First-principles data

Task: estimate the r²SCAN result for Si: silicon with 3 O and 1 Si added, structure 60aca4.
Answer: energy referenced to the starting point -0.50 eV